DFT results

The etch step (*O)3SiH + HCl(g) → (*O)3SiCl + H2(g) (HCl replacing H) on α-cristobalite SiO2 cut along the (101) plane and hydroxylated to 4.9 Q³ Si–OH groups per nm² (1.63 nm² slab model) was studied in transition-state theory on RPBE//r2SCAN+rVV10 (remark: r2SCAN+rVV10 missed its lab check on barriers), where its log10 of the rate of passage through the TS in s⁻¹ per free site from the gas-phase reactant at 1 Torr and 25 °C equals -27.5, its log10 of the rate of passage through the TS in s⁻¹ per free site from the gas-phase reactant at 1 Torr and 250 °C equals -14.6, its log10 of the rate of passage through the TS in s⁻¹ per free site from the gas-phase reactant at 1 Torr and 600 °C equals -7.6 and its log₁₀ of the surface reaction rate constant k (s⁻¹) from the adsorbed state at 25 °C equals -19.9.

The etch step I2(g) → I (on its neighbour I) + I (on the site's own Ge), with the surface's Ge-I parted, which frees I2 (the first reaction of I2 near the Ge-Si back bond of (*Si)GeI3) on Si(111) whose top-layer Si atoms each carry one H (A = 1.15 nm² per surface cell) was studied in transition-state theory on r2SCAN+rVV10 (remark: this method missed its lab check on barriers; another bond may react more easily), where its lg(r/s⁻¹) per free surface site at 25 °C, starting from the gas at a pressure of 1 Torr equals -6.6, its lg(r/s⁻¹) per free surface site at 250 °C, starting from the gas at a pressure of 1 Torr equals -2.9, its lg(r/s⁻¹) per free surface site at 600 °C, starting from the gas at a pressure of 1 Torr equals -0.7, its log10 k (k in s⁻¹) at 25 °C, starting from the adsorbed state equals -5.0, its log10 k (k in s⁻¹) at 250 °C, starting from the adsorbed state equals 2.6 and its log10 k (k in s⁻¹) at 600 °C, starting from the adsorbed state equals 6.6.

Within transition-state theory on HSE06-D3(BJ)//r2SCAN+rVV10 with a ωB97M-V cluster correction, the reaction SiCl4(g) → SiCl3* + Cl* (dissociative adsorption) at the two atoms of one dimer (bare Ge and bare Ge) on otherwise hydrogen-covered silicon (001)-(2×1) surface (lateral cell area of 2.36 nm²) (remark: r2SCAN+rVV10 missed its lab check on barriers) is found to have a log rate (base 10, s⁻¹ per free site) with the gas at 1 Torr as the initial state, at 400 °C of 0.5, a log rate (base 10, s⁻¹ per free site) with the gas at 1 Torr as the initial state, at 600 °C of 0.8, a log rate (base 10, s⁻¹ per free site) with the gas at 1 Torr as the initial state, at 800 °C of 1.0, a log rate (base 10, s⁻¹ per free site) with the gas at 1 Torr as the initial state, at 1000 °C of 1.2, a log10 k (s⁻¹) for barrier crossing from the adsorbed state, 400 °C of 7.4 and a log10 k (s⁻¹) for barrier crossing from the adsorbed state, 600 °C of 8.4.